Computed values

baddeleyite-type hafnium oxide, nearest-neighbor N$_{O}$–In$_{Hf}$ pair, charge +4, at a 3-fold site of O, C1 symmetry, local vibrational mode: the 3rd highest of 3 by PBEsol at r²SCAN's lattice (remark: its lab check passed, but had no case like this; the structure may be metastable in r2SCAN) -> harmonic vibrational frequency 867 cm⁻¹
clean Si(111)-2×2 with adatoms, band of the rock of SiH3 bonded to Si (2 modes per cell) at the reacting site after the step SiH4(g) → SiH3* + H* (at an adatom and the nearest rest atom (bare Si and bare Si)), 1.5 nm² cell by r²SCAN+rVV10 (remark: the product may have lower forms) -> harmonic vibrational frequency (intensity-weighted average) 517 cm⁻¹, harmonic wavenumber with deuterium substituted for hydrogen 419 cm⁻¹
AlN(10-10), with one NH2 on each top Al and one H on each top N, band of the bend of NH bonded to three Al (the 4th highest in wavenumber of 4 such; one mode per cell) at the reacting site after the step N-H* + SiMe3(NMe2) → N-SiMe3* + HNMe2, 0.9 nm² cell by r²SCAN+rVV10 (remark: the product may have lower forms) -> harmonic frequency 896 cm⁻¹, harmonic wavenumber with deuterium substituted for hydrogen 723 cm⁻¹
α-cristobalite SiO2(101) with 4.9 single silanols per nm², band of the rock of SiH3 bonded to O (2 modes per cell) at the reacting site after the step Hf-O-H* + SiH3(NiPr2) → Hf-O-SiH3* + HNiPr2 (earlier: HfCl4 binds at O-H and loses Cl as HCl, then H2O replaces the grafted group's Cl with OH, releasing HCl (three times)), 1.6 nm² cell by rev-vdW-DF2 (remark: such values missed their lab check in r2SCAN+rVV10; the product may have lower forms) -> harmonic vibrational frequency (intensity-weighted average) 706 cm⁻¹